At the r2SCAN+rVV10 level, H2 adsorbed on W(110), with half a layer of O in threefold hollows (2×1) (1.13 nm² cell) shows a closest approach of the molecule's H to any surface W atom of 3.40 Å and a net Bader charge of the adsorbed molecule of 0.00 e.